With GFN1-xTB (tight binding), we obtain for NbMoSe4 [Pmmn, No. 59] an electronic density of states near the Fermi level (within about 0.4 eV) of 0.602 states/eV per atom.